{"compound": "Th2MoO12As2", "space_group": "C2/c", "system": "neutral v_O, O-rich limit", "method": "r2SCAN meta-GGA", "formation enthalpy [eV]": 2.33}
{"compound": "La2Ni3PdSb4", "space_group": "Pccm", "system": "neutral Ni vacancy, Ni-rich", "method": "r2SCAN meta-GGA", "formation enthalpy [eV]": 0.30}